Simulation summary

Ge (Fd-3m), ordered alloy with Be on 1 of 16 Ge sites, neutral Ge15Be cell of symmetry F-43m, in shear on (111) along [11-2], other stresses relaxed
functional: HSE06 on r²SCAN geometries
remark: on a coarse k-mesh that may miss the band edges
HOMO–LUMO gap at the maximum r2SCAN stress (zero if the dopant introduces carriers): 0.00 eV

4H-SiC (P63mc) doped with 7.6×10²⁰ cm⁻³ Mn (1.56% of the Si sublattice), charge-neutral periodic doping, quasicubic site bonded to 4 carbon atoms, cell fixed to the undoped r2SCAN lattice, dopant site symmetry 3m, no spin-orbit interaction
functional: TASK on r²SCAN geometries
remark: not checked against measurements; another form is close in energy, and other methods may prefer it
Mn character of the CBM: 12 %
minority-minus-majority spin splitting of the conduction band minimum (CBM): -0.119 eV

clean anatase TiO2(101) surface, N atom (bonded to 2 C and Si) of intact adsorbed SiH3(NiPr2), θ = 0.86 nm⁻²
functional: r²SCAN ΔSCF on r²SCAN+rVV10 geometries
remark: not checked against measurements
N 1s BE shift from the gas-phase SiH3(NiPr2) value for N with bonds to 2 C and Si: -0.13 eV
ground-state (initial-state) contribution to the N 1s CLS relative to N bonded to 2 C and Si in gas-phase SiH3(NiPr2): 0.93 eV
screening contribution to the N 1s CLS relative to gas-phase SiH3(NiPr2) (N bonded to 2 C and Si): -1.06 eV

bare monoclinic HfO2(-111), intact adsorbed CHF3, coverage 0.76 per nm²
functional: r²SCAN on r²SCAN+rVV10 geometries
adsorbate-induced vacuum level shift relative to the adsorbate-free surface: -0.09 eV

polar orthorhombic (Pca21) ZrO2 with Ga on 6.25% of the cation sites and compensating vacancies on 1.56% of the O sites, (001) film at -2% biaxial strain, one quasi-random Zr30Ga2O63 cell, lowest unconstrained path found for polarization reversal in 32 formula units
functional: HSE06 on r²SCAN+rVV10 geometries
calculated band gap (at the transition state): 4.89 eV

the aqueous cleavage of the In-O bond of In(OH)2(H2O)-OIn(OH)2(H2O) (a cluster model of In2O3) by OH⁻, 3 further explicit waters, etchant at 1 mol/L, hydrolysis
functional: ωB97M-V/SMD//B3LYP-D4
remark: this method missed its lab check; the change with temperature is unreliable; the metal has fewer neighbors than in many solids, so may react far more easily than its film; the metal may hold too few waters; ωB97M-V's barriers on metals are below measured ones; forms with a further bridge, which can be much lower, were left out
overall free-energy barrier ΔG‡ (80 °C, largest climb from the reactants or any earlier minimum): 33.2 kJ/mol
log10 k (Eyring, per bond, k in s⁻¹, 80 °C, 1 M etchant): 8.0

Mo(110)-(2×1)-O surface, 0.5 ML O in threefold hollows, gain peak (mostly the up-and-down vibration of H bonded to three Mo) in the infrared difference spectrum (after less before, reacting groups only, field normal to the surface, 20 cm-1 line width) of the step N2H4 → NHNH2* + H* (N2H4 dissociates at a bond to H), in-plane cell area of 1.1 nm²
functional: r²SCAN+rVV10
remark: not checked against measurements; the product may have lower forms
integrated absorption intensity A gained per cell, as for one IR line of equal height: 1.9 km/mol

Al8SbAs7 (F-43m), interstitial Na, an ordered alloy
functional: r²SCAN with HSE06 band edges + a hydrogenic model with r²SCAN's band mass
remark: a lower state may be missing
(+/0) charge transition level above the VBM: 1.62 eV
(+/0) charge transition level below the CBM: 0.03 eV

pristine W(110), surface W atom (bonded to 10 W, and to Cl of the adsorbate; level with the adsorbate-free surface's top heavy atom; one of 2 alike) beside intact adsorbed ZrCl4, θ = 0.88 nm⁻²
functional: r²SCAN+rVV10
remark: partly dissociated, with a bond stretched by over 18%
min. W-W bond distance: 2.68 Å
maximum W–W bond length: 3.19 Å
length of the W-Cl bond to the adsorbed species: 2.57 Å

zinc-blende GaAs (F-43m), Se on As's site next to interstitial H, charge 0, C3v symmetry
functional: PBEsol at r²SCAN's lattice
bond length r(H–Ga) at the defect centre (64-site cell, one-point Brillouin-zone sampling): 1.635 Å

pristine Ir(111), ordered monolayer of the carboxylic acid C13H10O2 (R-COOH → RCOO* + ½ H2, R = biphenyl-4-yl), Γ = 3.93 molecules nm⁻², 2/cell
functional: BEEF-vdW on rev-vdW-DF2 geometries
remark: not checked against measurements; a thicker slab probably binds a little more strongly
energy of reaction per attached molecule starting from the unfunctionalised substrate and the gas (negative if downhill): -1.05 eV

reaction TiCpCl3* → Ti(cyclo[CCHCHCHCH])Cl3* + H* on Si/Ti-terminated C54-TiSi2(131) (axes a < b < c)
functional: rev-vdW-DF2
remark: the barrier may be too low, as DFT didn't follow the whole path; a much lower path may exist; it probably has a faster way to split
C-H separation at the saddle point for the dissociating bond: 1.27 Å
imaginary frequency of the transition state (magnitude, rigid slab): 43 cm⁻¹
net adsorbate charge at the transition state from Bader analysis: -1.27 e
ZPE correction to the forward barrier: -0.11 eV